Within r²SCAN, Mg₃Au₆In (P2₁/m, no. 11) is found to have a field gradient Vzz (In) of -4.98 ×10²¹ V/m², a field gradient's asymmetry (In) of 0.48, a quadrupole coupling size (In) of 92.9 MHz and a highest NQR line (In) of 15.2 MHz.

La₆CrGe₂Se₁₄ (P1, no. 1) was studied in r2SCAN+rVV10, where its bulk over shear modulus equals 1.98, its longitudinal sound speed equals 4.04 km/s, its transverse sound speed equals 2.22 km/s, its mean sound speed equals 2.47 km/s, its Debye temperature equals 247 K and its minimum lattice thermal conductivity equals 0.53 W/(m K).

PtF₃ (platinum trifluoride) (R3̄, no. 148) was studied in r²SCAN, where its cohesive energy with spin-orbit coupling equals 3.28 eV/atom.

Within r²SCAN, Ca₂NiGa₃ (P6₃/mmc, no. 194) is found to have a states at the Fermi level of 0.36 per eV per atom.